- In3AlO6 (space group R3): PBE mean electron effective mass 0.21 m_e